First-principles data

We ran LDA on ordered HgS0.25Se0.5Te0.25 in R3m, rhombohedral and found that its mean atomic volume is 27.6 Å^3/atom. When C5NNb3V3 in P4/mmm, tetragonal is calculated with GGA-PBEsol, the mean atomic volume is 10.0 Å^3/atom. When KN3 (potassium azide) in R-3m, rhombohedral is calculated with GGA-PBEsol, the elastic stiffness constant C13 is 16.78 GPa, the elastic stiffness constant C33 is 52.16 GPa, the elastic stiffness constant C44 is 2.37 GPa, the Hill-averaged Poisson ratio is 0.390, the polycrystalline longitudinal sound velocity is 3.805 km/s and the transverse elastic wave velocity in the polycrystal is 1.615 km/s. When Ba6S6Se2Zr in Fm-3m, cubic is calculated with PET-OMAD-S+D3(BJ) (machine-learned potential), the mixing energy relative to Ba6ZrS8 and Ba6ZrSe8 in the Fm-3m structure is 17.58 meV/atom, the Hill-averaged Poisson ratio is 0.267, the polycrystalline longitudinal sound velocity is 4.145 km/s, the transverse elastic wave velocity in the polycrystal is 2.338 km/s and the θD from elastic constants is 243.9 K. We ran r²SCAN on ordered In0.75Al0.25Sb in I-42m, tetragonal and found that its density is 5.299 g/cc, its mean nearest-neighbour distance is 2.741 Å, its a-axis length is 6.457 Å, its c is 12.90 Å and its mean bond length between the Sb site and its 4 nearest neighbours is 2.797 Å. When La2NiSi2Zn in Pmm2, orthorhombic is calculated with BLYP, the density of states within about 0.2 eV of the Fermi energy is 0.737 states/eV per atom. We ran r2SCAN+D3(BJ) on BrClO2Sr2Zn in I4mm, tetragonal and found that its mean atomic volume is 18.7 Å^3/atom. When ordered Mn2FeSi1.5Ge1.5 in Imm2, orthorhombic is calculated with HSE (remark: doubtful), the mean atomic volume is 16.2 Å^3/atom.